BEEF-vdW predicts that Zr2MgIn (I4/mmm) has a density of states N(E) averaged over approximately EF ± 0.2 eV of 0.961 states/eV per atom and an average Fermi velocity of 3.724 10⁵ m/s.

hybrid DFT (HSE06) gives NbCrCo (Imma) (at 3 GPa) a density of states N(E) averaged over approximately EF ± 0.2 eV of 0.621 states/eV per atom.

r²SCAN+D3(BJ) predicts that 2H-tantalum(IV) sulfide (+1.5% uniaxial strain along [1-100]) has a density of states N(E) averaged over approximately EF ± 0.2 eV of 0.770 states/eV per atom, a total energy per atom referenced to zero strain of 2.438 meV/atom and a uniaxial tensile stress (negative in compression) of 2.776 GPa.

DFT (r2SCAN) predicts that ZnCu3 (Fm-3m) has a density of states N(E) averaged over approximately EF ± 0.2 eV of 0.280 states/eV per atom and an average Fermi velocity of 12.13 10⁵ m/s.

DFT (r2SCAN) gives HfTiCSb (P-6m2) (on the lattice of HfZrCSb) a density of states N(E) averaged over approximately EF ± 0.2 eV of 0.611 states/eV per atom.

DFT (LDA) predicts that SrZnGa2Sn (Imm2) has a density of states N(E) averaged over approximately EF ± 0.2 eV of 0.198 states/eV per atom.

DFT (r2SCAN) predicts that hcp indium (P6_3/mmc) has a density of states N(E) averaged over approximately EF ± 0.2 eV of 0.443 states/eV per atom, an average Fermi velocity of 14.71 10⁵ m/s, an elastic stiffness constant C11 of 46.92 GPa, an elastic stiffness constant C12 of 42.06 GPa, an elastic stiffness constant C13 of 34.72 GPa and an elastic stiffness constant C33 of 47.67 GPa.

WC predicts that TaV3C4 (Pm-3m) has a density of states N(E) averaged over approximately EF ± 0.2 eV of 0.537 states/eV per atom.

WC predicts that La2YSn (P4/mmm) has a density of states N(E) averaged over approximately EF ± 0.2 eV of 1.294 states/eV per atom and an average Fermi velocity of 2.945 10⁵ m/s.

WC gives W3Sn (Pm-3n) a density of states N(E) averaged over approximately EF ± 0.2 eV of 0.496 states/eV per atom.

DFT (PBEsol) predicts that TaCu3 (P4/mmm) has a density of states N(E) averaged over approximately EF ± 0.2 eV of 0.639 states/eV per atom and an average Fermi velocity of 4.842 10⁵ m/s.

DFT (PBEsol) predicts that TiIrCu4 (F-43m) has a density of states N(E) averaged over approximately EF ± 0.2 eV of 0.790 states/eV per atom, a modulus of rigidity (Hill average) of 75.11 GPa, a Young's modulus E in the Hill approximation of 200.9 GPa, an elastic stiffness constant C11 of 328.5 GPa, an elastic stiffness constant C12 of 144.6 GPa and an elastic stiffness constant C44 of 65.60 GPa.

BEEF-vdW gives Cd2AgZn (Pm) a density of states N(E) averaged over approximately EF ± 0.2 eV of 0.299 states/eV per atom.

LDA (VWN) predicts that CuZn2Si (Pmm2) has a density of states N(E) averaged over approximately EF ± 0.2 eV of 0.310 states/eV per atom and an average Fermi velocity of 9.366 10⁵ m/s.

SOGGA predicts that SrCuGe3 (I4mm) has a density of states N(E) averaged over approximately EF ± 0.2 eV of 0.228 states/eV per atom.

DFT (PBEsol) predicts that PbGe7 (R3) has a density of states N(E) averaged over approximately EF ± 0.2 eV of 0.304 states/eV per atom, a modulus of rigidity (Hill average) of 29.36 GPa, a Young's modulus E in the Hill approximation of 73.64 GPa, an elastic stiffness constant C11 of 79.64 GPa, an elastic stiffness constant C12 of 23.67 GPa and an elastic stiffness constant C13 of 35.31 GPa.